{"formula": "clean RuAl(110)", "case": "intact adsorbed AlMe2(OiPr), adsorbed at an areal density of 1.00/nm²", "xc": "r²SCAN on r²SCAN+rVV10 geometries", "remark": "at best metastable, as a reacted form is lower", "adsorbate-modified work function [eV]": 3.91}
{"formula": "pristine Ru(0001)", "case": "intact adsorbed benzotriazole, adsorbed at an areal density of 0.99/nm²", "xc": "r²SCAN on r²SCAN+rVV10 geometries", "adsorbate-modified work function [eV]": 3.90}
{"formula": "clean Si-Co-Si trilayer-terminated CoSi2(111)", "case": "intact adsorbed SiH2I2, adsorbed at an areal density of 0.91/nm²", "xc": "r²SCAN on r²SCAN+rVV10 geometries", "remark": "at best metastable, as a reacted form is lower", "adsorbate-modified work function [eV]": 4.45}
{"formula": "pristine Cu(111)", "case": "intact adsorbed HfF4, adsorbed at an areal density of 1.14/nm²", "xc": "r²SCAN on r²SCAN+rVV10 geometries", "adsorbate-modified work function [eV]": 5.69}
{"formula": "clean TiN(100)", "case": "reacted O3 (split into 3 × O (on Ti)), adsorbed at an areal density of 0.86/nm²", "xc": "r²SCAN on r²SCAN+rVV10 geometries", "remark": "other products may be lower", "adsorbate-modified work function [eV]": 5.10}
{"formula": "Mo(110) with one threefold-site O atom per two top-layer Mo atoms (2×1 periodicity)", "case": "reacted AlMe2(OiPr) (split into C4H10AlO (on Mo and O) and CH3 (on Mo)), adsorbed at an areal density of 0.89/nm²", "xc": "r²SCAN on r²SCAN+rVV10 geometries", "remark": "other products may be lower", "adsorbate-modified work function [eV]": 4.04}
{"formula": "pristine Rh(111)", "case": "reacted GeCl4 (split into Ge (on Rh) and 4 × Cl (on Rh)), adsorbed at an areal density of 1.01/nm²", "xc": "r²SCAN on r²SCAN+rVV10 geometries", "remark": "other products may be lower", "adsorbate-modified work function [eV]": 4.99}
{"formula": "pristine W(110)", "case": "intact adsorbed acetic acid, adsorbed at an areal density of 0.88/nm²", "xc": "r²SCAN on r²SCAN+rVV10 geometries", "remark": "at best metastable, as a reacted form is lower", "adsorbate-modified work function [eV]": 4.26}